Task: estimate the rev-vdW-DF2 result for the band of the symmetric C-H stretch of CH3 bonded to N (6 modes per cell) at the reacting site after the step O-H* + Mo(NMe2)4 → O-Mo(NMe2)3* + HNMe2 on (101)-oriented alpha-cristobalite SiO2 with 4.9 Q3 Si-OH surface sites per nm² (1.6 nm² supercell) (remark: such values missed their lab check in r2SCAN+rVV10; the product may have lower forms).
Answer: intensity-weighted average harmonic wavenumber 2882 1/cm

Q: What does r2SCAN+rVV10//rev-vdW-DF2 give for the reaction WO2Cl2* → WOCl2* + O* on Si-terminated tetragonal WSi2(112) precovered with 8.0 Cl per nm² (1.24 nm² cell) (remark: the same calculation in rev-vdW-DF2 missed its lab check on clean surfaces' barriers; the surface itself rearranges; the layer rearranges into a higher form than its reference, and a lower one may exist; an adsorbed state may be short-lived; the layer has a lower arrangement that the search missed; may include a further rebuilding of the surface)?
A: The activation energy (Ea) relative to the adsorbed reactant state is 0.84 eV.

Task: estimate the r2SCAN-D4//ωB97X-D3(BJ) result for the gas-phase dissociation NbCl5(NCMe) → NbCl5 + MeCN (NCMe: acetonitrile) (remark: not checked against measurements).
Answer: bond dissociation energy at 0 K 0.74 eV

Q: What does r2SCAN give for Cd1 S1 (space group P6_3mc) (B4 structure, fully relaxed (pure) shear in the (0001)[2-1-10] system)?
A: The frequency of the softest non-translational phonon mode in a small supercell under 24.5% shear strain (negative values denote imaginary modes) is 0.71 THz.

Q: What does HSE06 give for Cr on Ti's site in anatase TiO2 (space group I41/amd) (charge +2, spin 1, about Cs symmetry, nucleus: Ti with 6 O at 1.86 to 2.02 Å, 3.0 Å from the atom with the most spin, mean of 2 alike) (remark: hardly checked against measurements for such a metal; a lower, rearranged state exists; the ground state is unsure)?
A: The A_iso(⁴⁷Ti) is -3.40 MHz and the ⁴⁷Ti anisotropic hyperfine coupling b (A∥ = a + 2b) is -0.34 MHz.

Q: What does G0W0@ωB97X-D3(BJ)//ωB97X-D3(BJ) give for gaseous WCl4Br (name: bromotetrachlorotungsten) (remark: not checked against measurements)?
A: The EB of occupied level 7 (numbered from the HOMO, degenerate levels grouped) is 11.9 eV, the EB of occupied level 8 (numbered from the HOMO, degenerate levels grouped) is 13.1 eV, the EB of occupied level 9 (numbered from the HOMO, degenerate levels grouped) is 13.6 eV, the EB of occupied level 10 (numbered from the HOMO, degenerate levels grouped) is 13.8 eV, the EB of occupied level 11 (numbered from the HOMO, degenerate levels grouped) is 14.1 eV and the EB of occupied level 12 (numbered from the HOMO, degenerate levels grouped) is 14.2 eV.

Task: estimate the optB86b-vdW on r2SCAN geometries result for Ca on Si's site in Ni2Si (space group Pnma) (remark: not checked against measurements).
Answer: solution energy of Ca relative to bulk Ca and bulk Si 2.38 eV

Q: What does TASK give for interstitial O atom in the vicinity of the a-ZrO2/a-Al2O3 interface (4.9 Å deep in the a-Al2O3 layer measured from interface 1, with bonds to 2 Al and 1 O when charged +2, and to 4 Al when charged -2) (remark: one site in one model; one charge is only metastable; the glass itself may hold the carrier; not converged with the cell's size; the same calculation in HSE06 missed its lab check)?
A: The trap energy ET − EV for the +2/+1 transition, with respect to the a-ZrO2 valence band is -0.90 eV.

Task: estimate the DD-r2SCAN result for Co on Hf's site in HfSiO4 (space group I41/amd) (net spin 4 μB at charge -1 and 3 μB at charge -2) (remark: a real capture probably passes through an excited state; such barriers missed their lab check, and real ones can be far lower).
Answer: Marcus-theory energy barrier to hole capture, initial charge -2 0.96 eV

Task: estimate the r2SCAN on PBEsol geometries result for randomly placed Zn atoms on Mo sites in Mo (space group Im-3m) (6.0 per 100 lattice sites).
Answer: approximate percentage of the projected density of states at EF on Mo atoms 98 % and approximate percentage of the projected density of states at EF on Zn atoms 2 %

Q: What does LAK on r2SCAN geometries give for an O atom (bonded to 4 Zn; 3.55 Å from the defect) at an O vacancy (charge +2; the missing O was bonded to 1 In and 3 Zn; nearest metals Zn at 2.4 Å, Zn at 2.5 Å, Zn at 2.7 Å, Zn at 3.1 Å and In at 3.1 Å) in a-InZnO (In:Zn = 1:5) (remark: such values missed their lab check; a learned potential made the glass; includes a lasting rearrangement of the glass)?
A: The oxygen-17 quadrupolar coupling C_Q is 1.58 MHz.

Q: What does r2SCAN give for N on O's site near the interface of Al2O3 on Al0.25Ga0.75N(0001) (1.0 Å into the amorphous Al2O3 from interface 1, the Ga face, (0001), of Al0.25Ga0.75N against Al2O3, at a site bonded to 2 Al + 1 Ga) (remark: one site in one model; the glass itself may hold the carrier; includes a wider rearrangement of the stack; not converged with the cell's size; the same calculation in HSE06 missed its lab check)?
A: The +2/0 trap level above the Al0.25Ga0.75N valence band edge is 0.50 eV.

Q: What does HSE06 give for Nb on Zr's site next to a vacancy of O in monoclinic ZrO2 (space group P21/c) (charge -1, spin 1, on the O site with 4 Zr at a mean 2.21 Å, about C1 symmetry, nucleus: O with 3 Zr at 2.17 to 2.19 Å and 1 Nb at 2.24 Å, 2.24 Å from the atom with the most spin)?
A: The ¹⁷O principal hyperfine coupling constant (smallest in magnitude) is 0.74 MHz, the oxygen-17 hyperfine interaction tensor eigenvalue with the middle absolute value is -2.16 MHz, the principal component of A(¹⁷O) with the largest absolute value is 5.01 MHz and the core contribution to the ¹⁷O Fermi contact term is 0.94 MHz.

Task: estimate the r2SCAN result for H at the grain boundary of a Σ7 (321)[-111] symmetric tilt bicrystal of bcc W (with 1.06 solute atoms per square nanometre) (remark: this method missed its lab check).
Answer: lowest segregation energy E_seg,min with respect to the most stable solute site in bulk W (negative if bound) -1.01 eV

Q: What does PBEsol on HSE06 geometries give for Te on P's site next to a vacancy of P in zinc-blende GaP (space group F-43m) (charge +1, spin 1/2, about C1 symmetry, nucleus: P with 4 Ga at 2.35 to 2.38 Å, 2.38 Å from the atom with the most spin) (remark: this charge is never the stable one)?
A: The local spin population from Voronoi analysis is 0.049 electrons.

Q: What does r2SCAN on HSE06 geometries give for the Mo_Ga defect in beta-Ga2O3 (charge 0, spin 3/2, on the Ga site with 6 O at a mean 2.00 Å, about Cs symmetry, nucleus: O with 2 Ga at 1.82 Å and 1 Mo at 2.06 Å, 2.06 Å from the atom with the most spin)?
A: The eQV_zz/h at the ¹⁷O nucleus is 5.87 MHz and the local spin population from Voronoi analysis is 0.096 electrons.

Task: estimate the transition-state theory on r2SCAN+rVV10 result for an isolated Ni adatom at the A-type step (square microfacet) of Re(0001) (remark: this method missed its lab check on barriers).
Answer: per-path rate constant for interlayer hopping down the step at 25 °C 41 s⁻¹, per-path rate constant for interlayer hopping down the step at 100 °C 6600 s⁻¹, per-path rate constant for interlayer hopping down the step at 250 °C 2.1e+06 s⁻¹ and per-path rate constant for interlayer hopping down the step at 400 °C 5.3e+07 s⁻¹

Q: What does r2SCAN+rVV10 give for the Re_Mg defect in Mg1 Se2 Zn1 (space group P-4m2) (alloy with an ordered atomic arrangement)?
A: The d_min(Re–Se), q = 0 is 2.45 Å and the rhenium displacement from the lattice site in the 0 charge state is 0.07 Å.

Task: estimate the r2SCAN on HSE06 geometries result for the Sr_Ga defect in Ga1 N1 (charge 0, spin 1/2, about Cs symmetry, nucleus: Ga with 4 N at 1.93 to 1.95 Å, 3.29 Å from the atom with the most spin).
Answer: ⁶⁹Ga quadrupole coupling constant -4.18 MHz and local spin population from Voronoi analysis -0.002 electrons

Q: What does HSE06 + transition-state theory with a kT/h prefactor give for an N vacancy near the interface of SiO2 on the polar faces of Al0.25Ga0.75N (3.9 Å into the Al0.25Ga0.75N from interface 1, the metal face, (0001), of Al0.25Ga0.75N against SiO2, total charge +2, reaction: H in the N vacancy → the vacancy + H on a nearby anion) (remark: one path at one site in one model; the products have a lower arrangement; not checked against measurements)?
A: The log10 of the ZPE-corrected reverse rate constant in s⁻¹ at 125 °C is 2.5 and the log10 of the ZPE-corrected reverse rate constant in s⁻¹ at 400 °C is 7.0.

Task: estimate the r2SCAN+rVV10 on r2SCAN geometries result for an extra Fe atom in amorphous Si3N4 (charge 0, mean over cells) (remark: not checked against measurements; a learned potential made the glass; charge or spin leaves the guest in some cells; the guest binds to a flaw of the glass in some cells; an electronic state is unsure; a lower path may be missing).
Answer: Em for migration 10 Å away from the lowest-energy site 2.94 eV

Q: What does DD-RSH-CAM give for the I_S defect in 2H-MoS2 (remark: a charge may not be stable; this method missed its lab check)?
A: The q_min (lowest stable charge state) is -1 e.

Task: estimate the r2SCAN on r2SCAN+rVV10 geometries result for a Si atom (in Cl2HSi; bonded to H and 2 Cl, and to O of the surface) of reacted SiHCl3 (split into Cl2HSi (on Cu and O) and Cl (on Cu)) on pristine Cu2O (111) facet (surface concentration Γ = 0.81 nm⁻²) (remark: another termination may be more stable; the surface is metastable, as it has a lower form; includes a rearrangement of the slab; other products may be lower).
Answer: Q_Bader of Si (ground state) 2.88 e

Q: What does r2SCAN on r2SCAN+rVV10 geometries give for reacted ClF3 (split into ClF (with no bond to the surface) and 2 × F (on Hf)) on aminated (001)-oriented monoclinic HfO2 with surface densities of 3.8 nm⁻² for bridging NH2 and 3.8 nm⁻² for bridging OH (surface concentration Γ = 0.95 nm⁻²) (remark: the surface is metastable, as it has a lower form; other products may be lower)?
A: The vacuum-level shift upon adsorption (vs. the adsorbate-free surface) is 0.22 eV.

Q: What does r2SCAN give for a Ga atom (bonded to 4 O; 3.78 Å from the defect) at an O vacancy (charge 0; the missing O was bonded to 1 Ga and 2 Zn; nearest metals Ga at 1.4 Å, Zn at 1.5 Å, Zn at 1.8 Å, Ga at 3.3 Å and Ga at 3.4 Å) in a-GaZnO (Ga:Zn = 1:1) (remark: not checked against measurements; a learned potential made the glass; with the core hole its sign may differ)?
A: The initial-state ΔBE(Ga 1s) vs. the Ga mean in the defect-free film is 0.27 eV and the Ga 1s BE shift (initial state only, same atom, defective minus pristine) is -0.16 eV.

Task: estimate the LAK with a full core hole on r2SCAN geometries result for an O atom (neighbours In at 2.03 Å (which has 5 O), In at 2.04 Å (5 O), In at 2.36 Å (6 O); 3.99 Å from the defect) at an O vacancy (charge 0; the missing O was bonded to 1 In, 1 Ga and 2 Zn; nearest metals In at 1.6 Å, Zn at 1.8 Å, Ga at 2.3 Å, Zn at 2.8 Å and Ga at 3.4 Å) in melt-quenched amorphous InGaZnO4 (quench rate 270 K/ps) (broadened by 1 eV, energy scale aligned to the experimental peak of ZnO) (remark: not checked against measurements; a learned potential made the glass).
Answer: absolute height of the 1st of 3 peaks in the oxygen K-edge absorption spectrum 0.89 Mb, O K-edge absorption cross section at the 2nd of 3 peaks 0.85 Mb and O K-edge XANES peak cross-section (peak 3 of 3) 0.47 Mb

Task: estimate the r2SCAN result for an In atom (with a share of the trapped electrons; neighbours O at 2.09, 2.14, 2.31 and 2.47 Å; nearest metal Ga at 2.91 Å; 2.96 Å from the defect) at interstitial H (charge -1; as a hydroxyl; nearest metals Ga at 2.4 Å, In at 2.4 Å, Ga at 2.5 Å, Zn at 2.6 Å and Ga at 2.7 Å) in amorphous In-Ga-Zn-O (In:Ga:Zn = 1:4:1) (remark: a learned potential made the glass; metals trap two of the electrons, and in HSE06 such forms are almost never as stable as charge +1).
Answer: number of s electrons gained within the atom's sphere on introducing the defect 0.12

Q: What does r2SCAN+rVV10 give for a shorted FeCAP made of (001)-oriented Pca21 Hf0.5Zr0.5O2 and Ag(111) electrodes (8 cation planes thick, ordered alloy, fcc Ag strained to fit the film, abrupt single-domain model, polarization counted from cubic fluorite, polarized from bottom to top, with one O moved from the film's outermost layer into the electrode at the top interface, one per 79 Å², neutral cell, planes counted from the interface that the polarization points away from) (remark: not checked against measurements)?
A: The defect-induced band shift in cation layer 7 with respect to the Fermi level is -0.19 eV and the defect-induced band shift in cation layer 8 with respect to the Fermi level is -0.14 eV.

Task: estimate the transition-state theory on HSE06-D3(BJ)//r2SCAN+rVV10 result for the reaction AlCH3(g) + H* → AlH(CH3)* (insertion in a surface bond) at a surface N atom on H-covered AlN(000-1) surface (H on 75% of the outermost-layer atoms, 1.00 nm² cell) (remark: not checked against measurements).
Answer: lg(k/s⁻¹) for passage over the barrier from the adsorbed state at 1100 °C 10.0, lg(k/s⁻¹) for passage over the barrier from the adsorbed state at 1350 °C 10.5 and lg(k/s⁻¹) for passage over the barrier from the adsorbed state at 1600 °C 10.8

Task: estimate the rev-vdW-DF2 result for CH3CH2I* dissociation to CH2CH2I* and H* on the Ru(0001) surface at a Cp precoverage of 1.9 nm⁻² (1.59 nm² surface supercell) (remark: this method missed its lab check on clean surfaces' barriers; the saddle is mainly another motion than the bond's breaking; a reactant or product has no intact minimum; further bonds break past the saddle).
Answer: activation energy (Ea) relative to the adsorbed reactant state 0.13 eV

Task: estimate the PBEsol result for N at the coincidence interface of Rh(111) with N-terminated WC-type TaN(0001) (one solute atom per 1.00 nm², matched at 16:13 surface cells, rotated by 13.9°, TaN strained by 1.5% and 1.5%) (remark: not checked against measurements; an idealized interface, with no sites tried inside the TaN).
Answer: segregation energy at the most stable site, relative to an interstitial site in bulk Rh (negative = favorable segregation) -0.46 eV

Task: estimate the ωB97M-V//ωB97X-D3(BJ) result for the reaction CpIn(g) + CH3SH(g) → In(CH3S)(g) + C5H6(g).
Answer: 298 K reaction enthalpy 50.4 kJ mol⁻¹, Gibbs free energy of reaction at 100 °C and 1 bar 42.2 kJ mol⁻¹, Gibbs free energy of reaction at 200 °C and 1 bar 40.4 kJ mol⁻¹, Gibbs free energy of reaction at 300 °C and 1 bar 38.7 kJ mol⁻¹ and Gibbs free energy of reaction at 400 °C and 1 bar 37.0 kJ mol⁻¹